First-principles data

compound  symmetry  method  result
NaSbTeSe  R3m  r²SCAN+rVV10, harmonic  lowest Γ-point optical phonon frequency (r2SCAN, negative if imaginary) 61 cm^-1; ω_max(Γ) (r2SCAN, no LO-TO splitting) 181 cm^-1; softest cell-doubling zone-boundary phonon in r2SCAN (imaginary frequencies given as negative) 33 cm^-1; phonon ω_min (r2SCAN, negative if imaginary, else 0) 0 cm^-1; maximum phonon frequency (r2SCAN) 196 cm^-1; r²SCAN mean phonon frequency 106 cm^-1
BaAgO2  P4/mmm  r²SCAN, harmonic  lowest Γ-point optical phonon frequency (r2SCAN, negative if imaginary) 97 cm^-1; ω_max(Γ) (r2SCAN, no LO-TO splitting) 484 cm^-1; softest cell-doubling zone-boundary phonon in r2SCAN (imaginary frequencies given as negative) 59 cm^-1; phonon ω_min (r2SCAN, negative if imaginary, else 0) 0 cm^-1; maximum phonon frequency (r2SCAN) 484 cm^-1; r²SCAN mean phonon frequency 204 cm^-1
Li2ZrBr4Cl2  Cc  r²SCAN, harmonic  lowest Γ-point optical phonon frequency (r2SCAN, negative if imaginary) 30 cm^-1; ω_max(Γ) (r2SCAN, no LO-TO splitting) 321 cm^-1; softest cell-doubling zone-boundary phonon in r2SCAN (imaginary frequencies given as negative) 15 cm^-1; phonon ω_min (r2SCAN, negative if imaginary, else 0) 0 cm^-1; maximum phonon frequency (r2SCAN) 338 cm^-1; r²SCAN mean phonon frequency 146 cm^-1
thallium indium fluoride (TlIn2F7)  Cmmm  r²SCAN, harmonic  lowest Γ-point optical phonon frequency (r2SCAN, negative if imaginary) 30 cm^-1; ω_max(Γ) (r2SCAN, no LO-TO splitting) 531 cm^-1; softest cell-doubling zone-boundary phonon in r2SCAN (imaginary frequencies given as negative) -39 cm^-1; phonon ω_min (r2SCAN, negative if imaginary, else 0) -39 cm^-1; maximum phonon frequency (r2SCAN) 584 cm^-1
lithium yttrium scandium oxide (Li2YScO4)  I-4m2  r²SCAN, harmonic  lowest Γ-point optical phonon frequency (r2SCAN, negative if imaginary) 46 cm^-1; ω_max(Γ) (r2SCAN, no LO-TO splitting) 559 cm^-1; softest cell-doubling zone-boundary phonon in r2SCAN (imaginary frequencies given as negative) -40 cm^-1; phonon ω_min (r2SCAN, negative if imaginary, else 0) -55 cm^-1; maximum phonon frequency (r2SCAN) 733 cm^-1
sodium lithium lutetium oxide (NaLiLu2O4)  R-3m  r²SCAN, harmonic  lowest Γ-point optical phonon frequency (r2SCAN, negative if imaginary) 46 cm^-1; ω_max(Γ) (r2SCAN, no LO-TO splitting) 555 cm^-1; softest cell-doubling zone-boundary phonon in r2SCAN (imaginary frequencies given as negative) 29 cm^-1; phonon ω_min (r2SCAN, negative if imaginary, else 0) -25 cm^-1; maximum phonon frequency (r2SCAN) 577 cm^-1
LiBeBO3  P-1  r²SCAN, harmonic  lowest Γ-point optical phonon frequency (r2SCAN, negative if imaginary) 151 cm^-1; ω_max(Γ) (r2SCAN, no LO-TO splitting) 1337 cm^-1; softest cell-doubling zone-boundary phonon in r2SCAN (imaginary frequencies given as negative) 82 cm^-1; phonon ω_min (r2SCAN, negative if imaginary, else 0) 0 cm^-1; maximum phonon frequency (r2SCAN) 1508 cm^-1; r²SCAN mean phonon frequency 604 cm^-1
V2Os intermetallic  I4/mmm  r²SCAN+rVV10, harmonic  lowest Γ-point optical phonon frequency (r2SCAN, negative if imaginary) 192 cm^-1; ω_max(Γ) (r2SCAN, no LO-TO splitting) 389 cm^-1; softest cell-doubling zone-boundary phonon in r2SCAN (imaginary frequencies given as negative) 95 cm^-1; phonon ω_min (r2SCAN, negative if imaginary, else 0) 0 cm^-1; maximum phonon frequency (r2SCAN) 389 cm^-1; r²SCAN mean phonon frequency 235 cm^-1